beta-SnS, ε = +1.6% along [010], all other strain components zero; r²SCAN+rVV10; average nearest-neighbor distance 2.579 Å; minimum first-shell coordination distance d_min of Sn 2.579 Å; d_max from Sn to its first coordination shell 2.894 Å
Hf2VS2Se4 (space group P-3m1), uniaxially strained by +0.8% along [0001]; v2-sregTM; magnetization M 0.12 μB/atom
SrAuO2 (space group C2/m); WC; atomic volume 15.6 Å^3/atom
Ta3Fe2Au (space group P4/mmm), at the lattice parameters of Zr3Fe2Au; r2SCAN; DOS near EF (about ±0.2 eV) 0.750 states/eV per atom; spin polarization ratio near the Fermi energy 19.10 %; maximum local spin moment 1.856 Bohr magnetons
AgAu4InSn2 (space group Pmm2); SG4; DOS near EF (about ±0.2 eV) 0.305 states/eV per atom
Rh4Co5Ni (space group P-6m2); PET-OMat-S (machine-learned potential); bulk modulus K 200 GPa
Mg2Hg2S3Te (space group Pmmm); r2SCAN; DOS near EF (about ±0.2 eV) 0.151 states/eV per atom
Hf2SiGeO8 (space group I-4m2); HSE06; electron band mass 0.56 m_e
Ta5VCo10 (space group Immm), +1.5% biaxial strain in the (001) plane; PBEsol (remark: doubtful); strain-induced change in total energy 5.924 meV atom⁻¹
TeSO4 (space group C2/c), at a pressure of 4 GPa; HSE06+D3; d_max from S to its first coordination shell 1.434 Å; volumetric change -21.51 %
Hg6S5Se (space group C222); PET-OMat-S (machine-learned potential) (remark: without LO-TO splitting); highest phonon wavenumber at q = 0 (without LO–TO splitting) 250 cm^-1
K2AgRhCl6 (space group Fm-3m); r2SCAN; calculated band gap 1.03 eV